{"compound": "Cd2Pb2SeS3", "space_group": "C2", "system": "cell parameters taken from Cd2Hg2SeS3", "method": "DFT (LDA)", "calculated smallest valence-to-conduction band gap at the same k-point [eV]": 0.759}
{"compound": "Sn2HgO2Cl2", "space_group": "C2/m", "method": "HISS", "calculated smallest valence-to-conduction band gap at the same k-point [eV]": 3.211}
{"compound": "sodium cadmium orthophosphate", "space_group": "I-4", "method": "DFT (LDA)", "calculated smallest valence-to-conduction band gap at the same k-point [eV]": 3.810}
{"compound": "elemental fluorine", "space_group": "P63/m", "method": "rVV10", "remark": "doubtful: two programs disagree under rVV10", "calculated smallest valence-to-conduction band gap at the same k-point [eV]": 2.859}
{"compound": "InAl7N5AsP2", "space_group": "Pm", "system": "under uniaxial strain of -1% in the [010] direction", "method": "DFT-HSE06", "calculated smallest valence-to-conduction band gap at the same k-point [eV]": 0.268}
{"compound": "MgLiCuSnS4", "space_group": "I-4", "system": "+3% equibiaxial strain in (001)", "method": "RS-DDH+SOC", "calculated smallest valence-to-conduction band gap at the same k-point [eV]": 2.330}
{"compound": "Zr2N2Se", "space_group": "P-3m1", "method": "LC-ωPBE", "calculated smallest valence-to-conduction band gap at the same k-point [eV]": 7.355}
{"compound": "SnZr2S2Se4", "space_group": "C2", "method": "HSE06+D3(BJ)", "calculated smallest valence-to-conduction band gap at the same k-point [eV]": 0.805, "m_h* (harmonic average over directions) [m0]": 0.444}
{"compound": "SrSiO3", "space_group": "P212121", "system": "on the lattice of BaSiO3", "method": "DFT-HSE06", "calculated smallest valence-to-conduction band gap at the same k-point [eV]": 6.115}
{"compound": "distrontium diphosphate", "space_group": "C2/m", "method": "TASK", "calculated smallest valence-to-conduction band gap at the same k-point [eV]": 8.251}
{"compound": "La2TiO5", "space_group": "Cmcm", "method": "DFT-HSE06", "calculated smallest valence-to-conduction band gap at the same k-point [eV]": 4.677, "m_h* (harmonic average over directions) [m0]": 1.952}
{"compound": "Rb2HfBr4I2", "space_group": "C2/m", "system": "on the lattice of Rb2TiBr4I2", "method": "DFT-HSE06", "calculated smallest valence-to-conduction band gap at the same k-point [eV]": 3.878}